Computed values

crystal, space group, functional, result, lab value
β-Y2Si2O7, C2/m, r2SCAN, first-order pressure coefficient of the electronic gap 23.6 meV/GPa; theoretical band-gap deformation potential dE_g/d ln V -3.42 eV; theoretical volume deformation potential of the minimum direct band gap -3.42 eV; bulk modulus 145 GPa, "Y2Si2O7 (γ, P21/c): bulk modulus 112 GPa (ceramic)"
Cr2FeAl, F-43m, r2SCAN, NN Cr–Al separation 2.54 angstrom; NN Cr–Cr separation 2.54 angstrom; NN Cr–Fe separation 2.54 angstrom, -
U6Co12Ge4C, Im-3m, r2SCAN, occupied Ge 4s band center relative to the Fermi level -9.40 eV; Ge 4p orbital occupancy per atom 2.9; occupied Ge 4p band center relative to the Fermi level -3.52 eV; C 2p orbital occupancy per atom 2.8; occupied C 2p band center relative to the Fermi level -3.04 eV, -
Y4Mg3Ru2, P2/m, r2SCAN, "resistivity × MFP, worst axis 28.2 ×10⁻¹⁶ Ω m²", -
NiPd3Sb8, R-3, r2SCAN, mean Bader charge on nickel atoms -0.25 e; mean Bader charge on palladium atoms -0.54 e; mean Bader charge on antimony atoms 0.23 e, -
Rb5SrNbAs4, Cc, r²SCAN+rVV10, Nb quadrupolar coupling magnitude 10.7 MHz; highest nuclear quadrupole resonance frequency of niobium 1.67 MHz, -
DyPaMoO6, P42nm, r²SCAN shifted to the HSE06 gap, long-wavelength refractive index 2.24; electronic dielectric constant 5.00; real refractive index (589 nm) 2.39; optical birefringence (λ → ∞) 0.163; birefringence at 589 nm 0.024; photon energy hν at the 1 per micron onset of direct absorption 1.83 eV, -
Ni6PdO8, Fm-3m, r²SCAN+U, mean Bader charge on nickel atoms 1.31 e; mean Bader charge on palladium atoms 1.42 e; mean Bader charge on oxygen atoms -1.16 e, -
Ca3Sc2HfAs6, C2/m, r2SCAN, unscreened Drude plasma frequency ħω_p 3.22 eV; minimum unscreened plasma energy over polarizations 2.50 eV; lowest plasmon energy 16.33 eV; total solar absorptance of an opaque surface 60 %; daylight transmittance of a 10 nm film 43 %; spectral width of the hyperbolic regime 0.00 eV, -
HfTa3Ni2, Fmm2, r2SCAN, ε2^inter(0.5 eV) 77; ε2^inter(0.75 eV) 65; ε2^inter(1 eV) 50; ε2^inter(1.25 eV) 44; ε2^inter(1.5 eV) 35; ε2^inter(2 eV) 25, -
SrCaCdBr6, P-31c, r²SCAN+rVV10, mean Bader charge on strontium atoms 1.61 e; mean Bader charge on calcium atoms 1.57 e; mean Bader charge on cadmium atoms 1.11 e; mean Bader charge on bromine atoms -0.72 e, -
Yb2MgSi2, P4/mbm, r2SCAN, Vzz(Mg) 0.15 ×10²¹ V/m²; EFG asymmetry (Mg) 0.01; Mg quadrupolar coupling magnitude 0.735 MHz; highest nuclear quadrupole resonance frequency of magnesium 0.220 MHz; Vzz(Si) -2.64 ×10²¹ V/m²; EFG asymmetry (Si) 0.11, -